Calculated properties

formula & case & theory & remark & mean energy of the majority-spin Ce f level in the conduction band (above the valence band edge) [eV] & bottom of the majority-spin Ce f level in the conduction band (above the valence band edge) [eV] & top of the majority-spin Ce f level in the conduction band (above the valence band edge) [eV] & filling of the majority-spin Ce f level in the conduction band [%] & share on Ce of the majority-spin Ce f level in the conduction band [%] \\
\hline
Ce-substituted In2O3 (Ia-3, 6.25% of the In sublattice, dopant concentration 1.9×10²¹ cm⁻³) & neutral dopant in a periodic supercell, site coordinated by 6 O, undoped r2SCAN lattice parameters, site symmetry 2, without SOC & HSE06 on r2SCAN geometries & not checked against measurements; another form is close in energy, and other methods may prefer it; dopant states pin the Fermi level, so the carrier count is an estimate & 3.46 & 3.46 & 3.46 & 100 & 98 \\